{"formula": "Ti3CN2", "sg": "C2/m", "xc": "AM05", "remark": "doubtful: it includes the strain energy of another functional's geometry", "heat of formation [eV/atom]": -1.5}
{"formula": "Si2GeO6", "sg": "C2", "xc": "PBEsol", "heat of formation [eV/atom]": -2.5}